First-principles data

With r²SCAN+rVV10, we obtain for ZrTe3 [P21/m] a bulk elastic modulus of 33 GPa.
With HSE, we obtain for Cu3Mg2SbO6 [R-3c] a calculated lowest direct bandgap of 2.53 eV, a mass per unit volume of 5.30 g/cm³ and an energy above the convex hull of competing phases of -46 meV atom⁻¹.
With HSE06+D3, we obtain for BiSb3S6 [P2_1/m] a calculated band gap of 1.6 eV.
With r²SCAN, we obtain for WYO4Br (010) [P-1] (remark: about 0.5 eV less on a face of like energy) a semilocal electron affinity χ = E_vac − EC of 3.61 eV and an ionisation potential from a semi-local functional of 6.70 eV.
Calculations on Zr8SbSi7O32 [I-4] with PBE0 (remark: the magnetic order is undecided) yield a max. atomic moment of 0.13 Bohr magnetons and a magnetization of 0.02 T.
With HSE, we obtain for Ga2GeSe [I-42d] a calculated lowest direct bandgap of 1.10 eV, a calculated band gap including spin-orbit coupling of 1.01 eV, a mass per unit volume of 5.03 g/cm³ and an energy above the convex hull of competing phases of -1 meV atom⁻¹.
With r²SCAN, we obtain for W2Si (133) [Fddd] a surface energy γ of 2.7 J/m^2.
Calculations on TiMgN2 (10-14) [R-3m] with the study of adsorption in HSE06 (starting from r²SCAN+rVV10's structures) yield a ΔE_ads(CO) at the HSE06 level of -0.23 eV.
With GGA-PBEsol, we obtain for the (210) surface of HfIrGe [Pnma] a surface energy γ of 1.9 J/m^2.
With GGA-PBEsol, we obtain for Ta3Si [P4_2/n] a mass per unit volume of 14.34 g/cm³, an energy above the convex hull of competing phases of -15 meV atom⁻¹ and a N(EF) of 0.57 per eV per atom. In the lab, Ta3Si (P42/n) shows a density of 14.11 g/cm³ (PTi3 type).
With r²SCAN, we obtain for beta-molybdenum digermanide a net spin moment of 0.0 Bohr magnetons per atom.
Calculations on BeZn15O16 [Cm] with LDA yield a shear modulus G of 46 GPa and a Young's modulus of 127 GPa.
With r²SCAN, we obtain for the (201) surface of MnNi4Zn3 [P4/mmm] (slab: large) an adsorption energy E_ads of H at the r2SCAN level of -0.812 eV, an E_ads of CO (r2SCAN) of -1.77 eV and an E_ads(H) − E_ads(CO) (r²SCAN) of 0.96 eV.
With GGA-PBEsol, we obtain for Y4HgS2 [Cmcm] an enthalpy of formation of -1.5 eV atom⁻¹.
With r²SCAN, we obtain for U3Ge [Pm-3m] (remark: the magnetic order is undecided) a max. atomic moment of 0.57 Bohr magnetons, a magnetization of 0.29 T, a magnitude of the spin polarisation of the Fermi-level density of states of 21 % and a magnetic energy difference ΔE = E_other − EFM (lowest-energy other order) of 2 meV per magnetic atom.
With r²SCAN, we obtain for AlScY (001) [Cmcm] an electron work function of 3.4 eV.